DFT results

Q: What does PET-MAD, on structures that it relaxed and DFT didn't give for a (001)-oriented W4TcP5 surface in Cm (remark: on the TcP side of (001), nearest to Tc)?
A: The energy barrier for dissociating gaseous N2 on the surface from a machine learning force field (MLFF), with structures optimised by the same model is 1.58 eV, the activation energy for N2* dissociation (ML potential energies and geometries) is 2.57 eV, the transition-state energy for N2 dissociation (MLIP energies and geometries) is 1.58 eV and the co-adsorption energy of neighbouring N2 fragments from a machine-learning interatomic potential at its own optimised geometries is 0.32 eV.

Task: estimate the r2SCAN+rVV10 result for Ba2PtH in P3m1.
Answer: calculated E_g 0.00 eV

Task: estimate the DFT (r2SCAN) result for DyLuS3 in Pnma.
Answer: formation energy per atom -2.35 eV per atom

Q: What does DFT-LDA give for Rb2BaCaF6 in P21?
A: The magnetization M is 0.00 μ_B/atom.